Calculations on the band of the O-H stretch of hydrogen-bonded OH bonded to Si (the higher in wavenumber of 2 such; 2 modes per cell) on SiO₂ (amorphous, surface OH: 4.1 nm⁻²) (1.5 nm² surface cell) with PBEsol (remark: not checked against measurements; one small patch, and a learned potential made the glass) yield an infrared intensity (per cell, field normal to the surface) of 24 km/mol.
With PBEsol, we obtain for the band of the B-Cl stretch of Cl bonded to B (mixed with the Si-B stretch of B bonded to two Cl and Si; one mode per cell) at the reacting site after the step BCl3(g) → BCl2* + Cl* (at the two atoms of one dimer (bare Si and bare Si)) on otherwise H-covered Si(001)-2×1 (2.4 nm² cell) (remark: not checked against measurements; the product may have lower forms) an infrared intensity (per cell, field normal to the surface) of 47 km/mol.
Calculations on the band of the antisymmetric Si-N stretch of NH bonded to two Si (one mode per cell) at the reacting site after the step N-H* + SiMe3Cl → N-SiMe3* + HCl on NH₂/NH-terminated β-Si₃N₄(0001) (6.0 NH₂ nm⁻², 6.0 NH nm⁻²) (1.5 nm² surface cell) with PBEsol (remark: not checked against measurements; the product may have lower forms) yield an infrared intensity (per cell, field normal to the surface) of 110 km/mol.
Calculations on the band of the bend of OH bonded to two Hf (the lower in wavenumber of 2 such; 2 modes per cell) at the reacting site before the step O-H* + WF6 → O-WF5* + HF on hydroxylated m-HfO₂(1̄11) (2.3 terminal OH and 2.3 μ-OH per nm²) (1.3 nm² surface cell) with PBEsol (remark: not checked against measurements) yield an infrared intensity (per cell, field normal to the surface) of 44 km/mol.
With PBEsol, we obtain for the band of the bend of OH bonded to two Al (the highest in wavenumber of 4 such; one mode per cell) at the reacting site after the step O-H* + O-HfCl3* → (O)2HfCl2* + HCl (earlier: HfCl4 binds at O-H and loses Cl as HCl) on hydroxylated α-Al2O3(0001), with 15.3 bridging OH per nm² (1.4 nm² cell) (remark: not checked against measurements; the product may have lower forms) an infrared intensity (per cell, field normal to the surface) of 0.2 km/mol.